trigonal GaY2N3 (No. 156); PBE; formation energy -1.02 eV/atom
Bi2Te2Se, sheet, +3% biaxial strain in its plane; PBE+D3(BJ) (remark: doubtful); electron affinity 5.26 eV
monoclinic In4Ga2P5As (No. 6), (100) plane strained biaxially by -1%; PBE; lattice constant a 5.904 Å; lattice constant b 4.083 Å; lattice constant c 12.29 Å; density 4.643 g/cm³; mean distance to the nearest neighbour 2.473 Å; shortest distance from In to its first shell of neighbours 2.545 Å
PtPdGeSi (P21/m); PBE; volume 16.0 Å³/atom